First-principles data

| crystal | case | theory | remark | 0 K thermochemical threshold energy [eV] |
|---|---|---|---|---|
| the gas-phase dissociative ionization e⁻ + TaCl4(SMe) → TaCl4 + SMe⁺ + 2 e⁻ | - | B2GP-PLYP-D3(BJ)//ωB97X-D3(BJ) | not checked against measurements | 12.06 |
| gas-phase dissociative electron attachment e⁻ + GaMe(vinyl) → GaMe + C2H3⁻ | - | CCSD(T)//ωB97X-D3(BJ) | not checked against measurements | 1.07 |
| gas-phase dissociative ionization e⁻ + GeCl2(NEtMe) → GeCl2 + NEtMe⁺ (rearranged) + 2 e⁻ | - | PBE0-D3(BJ)//ωB97X-D3(BJ) | not checked against measurements | 6.51 |
| neutral loss of N2 on electron ionization of gaseous Ni(CO)(N2) (products: Ni(CO)⁺ + N2 + 2 e⁻) | - | r²SCAN-D4//ωB97X-D3(BJ) | not checked against measurements | 9.51 |
| the gas-phase dissociative electron attachment e⁻ + CHF2CHF → C2HF3⁻ + H | parent molecule: 1,2,2-trifluoroethyl radical | CCSD(T)//ωB97X-D3(BJ) | not checked against measurements | 2.48 |
| dissociative ionization of gaseous CrCl by electron impact to form Cr⁺ + Cl + 2 e⁻ | - | ωB97M-V//ωB97X-D3(BJ) | not checked against measurements | 10.69 |
| reaction La(SiH3)Cl2(g) + e⁻ → La(SiH3)Cl(g) + Cl⁻(g) | - | PBE0-D3(BJ)//ωB97X-D3(BJ) | not checked against measurements | 1.72 |
| gas-phase dissociative electron attachment e⁻ + (CH2SiH2)3 → C3H11Si3⁻ (SMILES [CH]1[SiH2]C[SiH2]C[SiH2]1) + H | parent molecule: 1,3,5-trisilacyclohexane | CCSD(T)//ωB97X-D3(BJ) | not checked against measurements | 2.29 |
| gas-phase electron-impact dissociative ionization BaF + e⁻ → F⁺ + Ba + 2e⁻ | - | CCSD(T)//ωB97X-D3(BJ) | not checked against measurements | 23.20 |
| electron-impact fragmentation of CF2I2 gas into the cation CF2I⁺ and the atomic anion I⁻ | - | B2GP-PLYP-D3(BJ)//ωB97X-D3(BJ) | not checked against measurements | 7.13 |
| SnF2⁻ + I dissociation channel of electron attachment to an isolated SnF2I molecule | - | PBE0-D3(BJ)//ωB97X-D3(BJ) | not checked against measurements | -0.45 |
| the gas-phase dissociative ionization e⁻ + SnH2(PH3) → SnH(PH3) + H⁺ + 2 e⁻ | - | r²SCAN-D4//ωB97X-D3(BJ) | not checked against measurements | 16.19 |
| gas-phase EI fragmentation pathway CHF2Br + e⁻ → CF2Br + H⁺ + 2e⁻ | - | CCSD(T)//ωB97X-D3(BJ) | - | 17.88 |
| the gas-phase dissociative ionization e⁻ + B(O)Me → BMe⁺ + O + 2 e⁻ | - | CCSD(T)//ωB97X-D3(BJ) | not checked against measurements | 18.00 |
| neutral loss of NH2 on electron ionization of gaseous SiCl(NH2) (products: SiCl⁺ + NH2 + 2 e⁻) | - | PBE0-D3(BJ)//ωB97X-D3(BJ) | not checked against measurements | 11.82 |
| the gas-phase ion-pair formation e⁻ + Se(iPr)Cl → Se(iPr)⁺ + Cl⁻ + e⁻ | - | ωB97M-V//ωB97X-D3(BJ) | not checked against measurements | 7.65 |
| the gas-phase ion-pair formation e⁻ + CoF(NH2) → Co(NH2)⁺ + F⁻ + e⁻ | - | ωB97M-V//ωB97X-D3(BJ) | not checked against measurements | 9.30 |
| the gas-phase dissociative ionization e⁻ + Fe(C2Me2)(CO)3 → Fe(CO)3⁺ + MeC≡CMe + 2 e⁻ | C2Me2: 2-butyne | PBE0-D3(BJ)//ωB97X-D3(BJ) | not checked against measurements | 8.77 |
| CH2F⁻ + Br dissociation channel of electron attachment to an isolated CH2FBr molecule | - | PBE0-D3(BJ)//ωB97X-D3(BJ) | not checked against measurements | 2.89 |
| gas-phase dissociative ionization e⁻ + IrCp(CNMe) → IrCp⁺ + CNMe + 2 e⁻ | CNMe: methyl isocyanide | r²SCAN-D4//ωB97X-D3(BJ) | not checked against measurements; a ground state's spin is unsure | 9.83 |
| gas-phase dissociative ionization e⁻ + AlEt2Cl → AlEtCl⁺ + C2H5 + 2 e⁻ | - | ωB97M-V//ωB97X-D3(BJ) | not checked against measurements | 10.07 |
| the gas-phase dissociative ionization e⁻ + IrOCl2 → IrOCl⁺ + Cl + 2 e⁻ | - | r²SCAN-D4//ωB97X-D3(BJ) | not checked against measurements | 13.24 |
| the gas-phase dissociative electron attachment e⁻ + SiF2Br2 → SiFBr2 + F⁻ | - | PBE0-D3(BJ)//ωB97X-D3(BJ) | not checked against measurements | 3.12 |
| gas-phase DEA channel GeH(GeH3) + e⁻ → GeH + GeH3⁻ | - | CCSD(T)//ωB97X-D3(BJ) | not checked against measurements | 0.72 |